At the r2SCAN level, rhombohedral PdAg6 (R-3m) shows a theoretical density of 10.51 g/cm³, a formation energy with respect to competing phases of 36 meV per atom, a cohesive energy of the solid of 3.05 eV per atom and a density of states at the Fermi level of 0.24 per eV per atom.
According to r2SCANh, AgHg8Zn7O16 (P-1) has a theoretical density of 9.33 g/cm³ and a formation energy with respect to competing phases of 85 meV per atom.
At the r2SCAN+rVV10 level, trigonal NiCu2 (P-3m1) shows a theoretical density of 9.43 g/cm³, a formation energy with respect to competing phases of 21 meV per atom, a cohesive energy of the solid of 4.37 eV per atom and a density of states at the Fermi level of 0.46 per eV per atom.
According to r2SCAN+U, tetragonal Sr2LaFe2O7 (I4/mmm) has a theoretical density of 5.85 g/cm³, a formation energy with respect to competing phases of 7 meV per atom and a density of states at the Fermi level of 0.08 per eV per atom.
According to r2SCAN, La3O3Se (C2/m) has a theoretical density of 6.03 g/cm³, a formation energy with respect to competing phases of 64 meV per atom and a cohesive energy of the solid of 6.50 eV per atom.
At the r2SCAN level, trigonal Sc9Ga3O2 (P-3m1) shows a theoretical density of 4.31 g/cm³, a formation energy with respect to competing phases of 23 meV per atom, a cohesive energy of the solid of 4.87 eV per atom and a density of states at the Fermi level of 0.51 per eV per atom.
According to r2SCAN+rVV10, tetragonal Hf3Te2 (I4/mmm) (no spin) has a theoretical density of 10.60 g/cm³, a cohesive energy of the solid of 5.72 eV per atom and a density of states at the Fermi level of 0.378 per eV per atom.
At the r2SCAN level, trigonal KGd(CO3)2 (P3m1) shows a theoretical density of 4.02 g/cm³, a formation energy with respect to competing phases of 88 meV per atom and a cohesive energy of the solid of 5.92 eV per atom.
According to r2SCAN, orthorhombic ordered TiGe0.5Si1.5 (C2221) has a theoretical density of 4.84 g/cm³, a formation energy with respect to competing phases of 65 meV per atom, a cohesive energy of the solid of 5.01 eV per atom and a density of states at the Fermi level of 0.36 per eV per atom.
At the r2SCAN level, orthorhombic Mg2Ru5B4 (Pbam) shows a theoretical density of 8.06 g/cm³, a formation energy with respect to competing phases of -89 meV per atom, a cohesive energy of the solid of 5.81 eV per atom and a density of states at the Fermi level of 0.41 per eV per atom.
According to r2SCAN, ScPd2Ga (Fm-3m) has a theoretical density of 8.55 g/cm³, a formation energy with respect to competing phases of -12 meV per atom, a cohesive energy of the solid of 4.64 eV per atom and a density of states at the Fermi level of 0.47 per eV per atom.
At the r2SCAN level, LaRh3B (Pm-3m) shows a theoretical density of 9.86 g/cm³, a formation energy with respect to competing phases of -38 meV per atom, a cohesive energy of the solid of 6.02 eV per atom and a density of states at the Fermi level of 0.57 per eV per atom.
At the r2SCAN level, cubic Sr2OsH6 (Fm-3m) shows a theoretical density of 5.58 g/cm³, a formation energy with respect to competing phases of -191 meV per atom and a cohesive energy of the solid of 3.55 eV per atom.
According to r2SCAN+rVV10, Pb8Sn7IrTe16 (Cm) has a theoretical density of 7.59 g/cm³, a formation energy with respect to competing phases of 97 meV per atom, a cohesive energy of the solid of 3.33 eV per atom and a density of states at the Fermi level of 0.19 per eV per atom.
At the r2SCAN level, orthorhombic Nd3SbO7 (Cmcm) shows a theoretical density of 6.88 g/cm³ and a formation energy with respect to competing phases of -69 meV per atom.
At the vdW-DF3-opt2 level, AsSe2 (C2) shows a theoretical density of 5.19 g/cm³ and a formation energy with respect to competing phases of 26 meV per atom.
At the r2SCAN+U level, rhombohedral GdCuO3 (R-3c) shows a theoretical density of 8.21 g/cm³ and a formation energy with respect to competing phases of 85 meV per atom.
At the r2SCAN level, tetragonal Zr2Co2In (P4/mbm) shows a theoretical density of 7.92 g/cm³ and a density of states at the Fermi level of 0.73 per eV per atom.
At the r2SCAN level, tetragonal Y2Ni4GeP3 (P4mm) shows a theoretical density of 6.67 g/cm³, a formation energy with respect to competing phases of 22 meV per atom, a cohesive energy of the solid of 5.09 eV per atom and a density of states at the Fermi level of 0.35 per eV per atom.
According to r2SCAN, tetragonal ErRuAsO (P4/nmm) has a theoretical density of 9.36 g/cm³, a formation energy with respect to competing phases of -18 meV per atom and a density of states at the Fermi level of 0.23 per eV per atom.
According to r2SCAN, monoclinic PrTaO4 (P21/c) has a theoretical density of 7.94 g/cm³ and a formation energy with respect to competing phases of 14 meV per atom.
At the r2SCAN level, orthorhombic Ni5ZrO4(BO3)2 (Pnma) shows a theoretical density of 5.39 g/cm³, a formation energy with respect to competing phases of 3 meV per atom and a cohesive energy of the solid of 5.86 eV per atom.
At the r2SCAN level, trigonal Ba2As (P-3m1) shows a theoretical density of 3.58 g/cm³, a formation energy with respect to competing phases of 36 meV per atom, a cohesive energy of the solid of 3.40 eV per atom and a density of states at the Fermi level of 0.47 per eV per atom.
At the optB86b-vdW level, trigonal Pt17MoO36 (P-3m1) shows a theoretical density of 10.37 g/cm³ and a formation energy with respect to competing phases of 97 meV per atom.
According to r2SCAN, rhombohedral Fe3O2(O2)3 (R-3m) has a theoretical density of 4.22 g/cm³, a formation energy with respect to competing phases of 312 meV per atom, a cohesive energy of the solid of 4.19 eV per atom and a density of states at the Fermi level of 0.21 per eV per atom.
According to r2SCAN+rVV10, monoclinic Mn2Te3O8 (C2/c) has a theoretical density of 5.19 g/cm³, a formation energy with respect to competing phases of 34 meV per atom and a cohesive energy of the solid of 4.31 eV per atom.
At the r2SCAN+rVV10 level, Ca5Zr3F22 (P21212) shows a theoretical density of 4.12 g/cm³, a formation energy with respect to competing phases of -10 meV per atom and a cohesive energy of the solid of 5.84 eV per atom.
At the r2SCAN level, hexagonal Zr5Pb3S (P63/mcm) shows a theoretical density of 9.39 g/cm³, a formation energy with respect to competing phases of -59 meV per atom, a cohesive energy of the solid of 5.20 eV per atom and a density of states at the Fermi level of 0.43 per eV per atom.
According to r2SCAN, YHf3N4 (R-3m) has a theoretical density of 11.57 g/cm³, a formation energy with respect to competing phases of 26 meV per atom, a cohesive energy of the solid of 7.22 eV per atom and a density of states at the Fermi level of 0.27 per eV per atom.
According to r2SCAN, monoclinic YCu2O4 (C2/c) has a theoretical density of 6.13 g/cm³, a formation energy with respect to competing phases of -47 meV per atom and a cohesive energy of the solid of 5.23 eV per atom.
At the r2SCAN level, monoclinic La18Mn8SiSb36 (C2) shows a theoretical density of 6.52 g/cm³, a formation energy with respect to competing phases of 39 meV per atom, a cohesive energy of the solid of 3.97 eV per atom and a density of states at the Fermi level of 0.14 per eV per atom.
According to r2SCAN, La6Ir3Ag (Cm) has a theoretical density of 8.70 g/cm³, a formation energy with respect to competing phases of 72 meV per atom, a cohesive energy of the solid of 5.37 eV per atom and a density of states at the Fermi level of 0.82 per eV per atom.